{"formula": "Cs2O", "sg": "R-3m", "case": "(11-20) surface, 10.6 Å film", "xc": "HSE06@PBE", "CBM depth below vacuum [eV]": 1.39, "expt.": "Cs2O (R-3m): electron affinity = 0.6 eV"}
{"formula": "monoclinic NiNbO4 (001) surface", "sg": "P2/c", "case": "film thickness 7.5 Å", "xc": "r²SCAN", "CBM depth below vacuum [eV]": 6.85}
{"formula": "rhombohedral LiNbO3 (11-20) surface", "sg": "R3c", "case": "film thickness 10.4 Å", "xc": "GGA-PBE", "CBM depth below vacuum [eV]": 3.50, "expt.": "LiNbO3 (R3c): electron affinity = 1.5 eV"}
{"formula": "YNbO4", "sg": "P21", "case": "(100) surface, 15.6 Å film", "xc": "r²SCAN", "CBM depth below vacuum [eV]": 3.94}